Task: estimate the rev-vdW-DF2 result for the reaction RhH(PF3)4* → Rh(PF3)4* + H* on Rh(111) precovered with 7.6 O per nm² (1.57 nm² cell) (remark: the layer has a lower arrangement that the search missed; the search may have missed a lower arrangement of the layer).
Answer: Rh-H bond length in the transition state (breaking bond) 2.63 Å, magnitude of the imaginary vibrational wavenumber at the saddle point, slab kept rigid 122 1/cm, net adsorbate charge at the transition state from Bader analysis 0.11 e and ZPE correction to Ea,fwd -0.09 eV